First-principles data

hafnium(IV) silicate (I41/amd, #141), Cu_Hf, q = 0, S = 3/2, approximate Cs symmetry by hybrid DFT (HSE06) (remark: a lower, rearranged state exists; the ground state is unsure) → total spin population on the Cu atoms 1.08 electrons, total spin population on the Hf atoms -0.01 electrons, total spin population on the O atoms 1.94 electrons, total spin population on the Si atoms -0.01 electrons